First-principles data

According to r²SCAN shifted to the HSE06 gap, hexagonal KScS2 (P63/mmc) has a real part of the refractive index at 589 nm with the electric field perpendicular to c of 2.43 and a RI at 589 nm (along c) of 2.25.

At the r²SCAN+rVV10 level, orthorhombic RbNdMnTe3 (Cmcm) shows a heat of formation of -1.31 eV per atom.

At the r2SCAN level, Mg4Au2Ge (R-3m) shows a heat of formation of -0.40 eV per atom.

At the r2SCAN level, monoclinic SrY5S6 (C2/m) shows a 450 nm reflectance of 16 %, a 550 nm reflectance of 71 %, a 633 nm reflectance of 83 % and a 650 nm reflectance of 85 %.

According to r2SCAN, hexagonal Y2HfZn6 (P6/mmm) has a net spin moment with SOC of 0.24 μB per formula unit.

In the lab, MgF2 (P42/mnm) shows a refractive index of 1.38 (at 500 nm) and a size of the birefringence of 0.012 (single crystal, green light, optically positive). In the lab, MgF2 (rutile, P42/mnm) shows an electronic permittivity of 1.9. According to r²SCAN shifted to the HSE06 gap, tetragonal magnesium fluoride (I41/amd) has a long-wavelength limit of the optical refractive index n_∞ of 1.34, an optical permittivity ε_opt of 1.81, an index of refraction at 589 nm of 1.35, a Δn (long-wavelength limit) of 0.009, a birefringence Δn at 589 nm of 0.009 and an Abbe number of 130.

According to r2SCAN, tetragonal Ni6GaSb (P4/mmm) has a zz component of the Ga electric-field-gradient tensor in its principal axis system of -0.32 ×10²¹ V/m², a η_Q(Ga) of 0.00, an abs(C_Q) for Ga of 1.30 MHz, a highest Ga NQR frequency of 0.652 MHz, a zz component of the Sb electric-field-gradient tensor in its principal axis system of 3.26 ×10²¹ V/m² and a η_Q(Sb) of 0.00.

According to r2SCAN, tetragonal Y4ScAg (P4/mmm) has a bandwidth of hyperbolic dispersion of 0.00 eV and a mean interband ε″ (800–2500 nm) of 26.

According to r²SCAN+U, triclinic Sr5La3Mn4W4O24 (P1) has an average partial charge on strontium by Bader partitioning of 1.63 e, an average partial charge on lanthanum by Bader partitioning of 2.15 e, an average partial charge on manganese by Bader partitioning of 1.55 e, an average partial charge on tungsten by Bader partitioning of 2.90 e and an average partial charge on oxygen by Bader partitioning of -1.35 e.

According to r²SCAN+rVV10, CoTaTe5 (Cmcm) has an occupation n_3d per Co atom of 8.0, a DOS-weighted average of E − E_F over occupied Co 3d states of -1.46 eV, an occupation n_5d per Ta atom of 4.1, a DOS-weighted average of E − E_F over occupied Ta 5d states of -2.67 eV, an occupation n_5s per Te atom of 1.9 and a DOS-weighted average of E − E_F over occupied Te 5s states of -11.31 eV.

At the r2SCAN level, monoclinic Ba2YbAmO6 (C2/m) shows an occupation n_5p per Ba atom of 5.9, a barycentre of the filled part of the Ba 5p band referenced to the valence band edge E_v of -11.33 eV, an occupation n_5d per Yb atom of 1.3, a barycentre of the filled part of the Yb 5d band referenced to the valence band edge E_v of -2.96 eV, an occupation n_4f per Yb atom of 13 and a barycentre of the filled part of the Yb 4f band referenced to the valence band edge E_v of -1.49 eV.

At the r2SCAN level, monoclinic V4Co2Ir3 (C2/m) shows a Bader volume averaged over V sites of 9.4 Å³, a Bader volume averaged over Co sites of 11.8 Å³ and a Bader volume averaged over Ir sites of 18.5 Å³.